First-principles data

1. BaMgCdCl6 in P-31c: r2SCAN with spin–orbit coupling VB spin splitting 0.00 meV, valence-band linear Rashba/Dresselhaus spin-splitting coefficient 0.00 eV Å, conduction-band spin splitting Δ_c 0.00 meV, spin-splitting coefficient α for conduction electrons 0.00 eV Å
2. La3RhIrPdSn3 in P-6: r²SCAN reflectivity at 450 nm 48 %, reflectivity at 550 nm 48 %, reflectivity at 633 nm 53 %, reflectivity at 650 nm 51 %
3. PdPtCu14 in Amm2, no. 38: r²SCAN Pd-4d N(E_F) per eV per Pd atom 0.29, Pt-5d N(E_F) per eV per Pt atom 0.34, Cu-3d N(E_F) per eV per Cu atom 0.11
4. Am9O16 in P-1, no. 2: r²SCAN net magnetization 1.58 T, electron spin polarisation at ε_F 100 %
5. Li2CaCeBr8 in P-1, no. 2: r2SCAN+rVV10 average Bader charge of Li 0.90 e, average Bader charge of Ca 1.57 e, average Bader charge of Ce 2.06 e, average Bader charge of Br -0.68 e
6. CaRu2Ga2B in P4/mmm, no. 123: r²SCAN N(E_F) 0.34 per eV per atom
7. TeSeI2 in Cm, no. 8: r2SCAN+rVV10 density of states effective mass for electrons 0.42 mₑ, N_c at 300 K 6.7e+18 cm⁻³, energy offset of the second conduction band from the first 0.87 eV, hole eff. mass 0.58 mₑ, DOS effective mass m*_DOS (holes) 1.8 mₑ, N_V (300 K) 5.9e+19 cm⁻³
8. Be2AmSi2O7 in Pmn2_1, no. 31: HSE06 computed smallest direct band-gap energy E_g,dir 2.72 eV, computed E_g (with SOC) 2.02 eV
9. TiV2Ga3 in Cmmm, no. 65: r²SCAN shear elastic modulus 78.0 GPa, tensile modulus 193 GPa, Poisson's ratio 0.24, ρ 6.77 g/cm³, K 121 GPa, elastic anisotropy (universal index) 0.94
10. NbSeS in P-3m1, no. 164: r2SCAN+rVV10 elastic tensor component C11 168 GPa, elastic tensor component C12 59.1 GPa, elastic tensor component C13 10.8 GPa, elastic tensor component C33 44.7 GPa, elastic tensor component C44 12.0 GPa, elastic tensor component C14 -0.5 GPa
11. Co5Pt in P4/mmm, no. 123: r²SCAN ε′(633 nm) -8.3, imaginary part of the dielectric function at 633 nm 20
12. CuAuGa4 in P4/mmm, no. 123: r²SCAN ε_2^inter(3 eV) 12, ε_2^inter(5 eV) 4.0
13. C14H22N8O12 in P-1: r2SCAN+rVV10 average Bader charge of C 0.23 e, average Bader charge of H 0.24 e, average Bader charge of O -0.58 e, average Bader charge of N -0.19 e
14. NiRhIrPd in P4mm, no. 99: r²SCAN palladium 4d occupation number per atom 9.3, normalized first moment of the occupied Pd 4d projected density of states about E_F -3.12 eV
15. Zn4(P2Se6)3 in C2/m, no. 12: r2SCAN+rVV10 shifted to the HSE06 gap long-wavelength index of refraction 2.57, clamped-ion dielectric permittivity ε(∞) 6.63, optical constant n at 589 nm 2.87, zero-frequency electronic birefringence Δn(0) 0.183, optical anisotropy Δn (589 nm) 0.260, threshold energy for direct absorption of 1 per micrometer 2.16 eV
16. RbAg2Br6 in C2/m, no. 12: r2SCAN+rVV10 wavelength of the reflectance dip 430 nm, dip reflectivity R_dip 4 %